DFT results

Y2CuIn in Fm-3m by PET-OMAD-S (machine-learned potential) -> isotropic aggregate V_P 3.935 km s⁻¹, aggregate shear-wave velocity V_S 2.014 km s⁻¹, θ_D from the mean sound velocity 235.3 K
K3YLu2Te6 in C2/m by r2SCAN+rVV10 -> m_h* (harmonic average over directions) 0.334 m₀, enthalpy of mixing ΔH_mix from the R-3m end members KLuTe2 and KYTe2 0.735 meV/atom
Nb4Mo3Pt in Pmmm by OFR2 -> V/N 16.4 Å3/atom
RbKNaAs in F-43m, on the lattice of RbKNaSb by WC -> calculated direct band gap 0.149 eV
In4P2AsSb in P3m1 by mBEEF -> V/N 28.7 Å3/atom
LaZnInGa2 in Imm2 by BLYP -> electronic DOS in a window of about ±0.2 eV centered on the Fermi energy 0.330 states/eV per atom
In4Ga2AsP3Sb2 in P1 by r2SCAN+D3(BJ) -> average electron effective mass 0.04 m₀
Rb2LiBi in Cmcm, -2% (001) biaxial strain by DFT (LDA) -> strain energy per atom 2.944 meV/atom, mean in-plane normal stress in the tension-positive convention -0.609 GPa
HfIr in Pmma by DFT-HSE06 -> electronic DOS in a window of about ±0.2 eV centered on the Fermi energy 0.383 states/eV per atom, average band velocity magnitude at E_F 6.323 10⁵ m/s
Sn4O5 in I4/m by MACE-MPA-0 (machine-learned potential) (remark: without LO-TO splitting) -> highest optical phonon frequency at Γ 367 cm^-1
CaO3 in Aea2 by SevenNet-0 (machine-learned potential) -> V/N 12.9 Å3/atom
ScYO4 in Cm by DFT-r2SCAN (remark: without LO-TO splitting) -> highest optical phonon frequency at Γ 921 cm^-1
Mg3CdO4 in P-6m2 by revTPSS -> V/N 12.6 Å3/atom
Tl2HfBr6 in C2/m by DFT-r2SCAN -> cell length a 12.88 angstrom, b 7.466 angstrom, unit-cell parameter c 7.674 angstrom, ρ 5.934 g/cc, ⟨d_NN⟩ 2.782 angstrom, conventional unit cell angle β 126.0 degrees
Pd2AuIn in P4/mmm by LAK -> calculated electronic band gap 0.00 eV
MgVI4 in R-3m, +3.6% strain along [11-20], no Poisson relaxation by r2SCAN+D3(BJ) -> lowest Γ-point phonon frequency excluding acoustic modes (imaginary reported as negative) 15.98 cm^-1